LDA gives MgCd2Zn3S6 (P3m1) an electron effective mass of 0.16 m_e. r2SCAN predicts that BaCdSnO4 (Pmc21) has an electron effective mass of 0.32 m_e. HSE06 predicts that CsRbNa2Zr2O6 (Amm2) has an electron effective mass of 0.51 m_e. r2SCAN predicts that AgHfNbO5 (C2/c) has an electron effective mass of 0.51 m_e.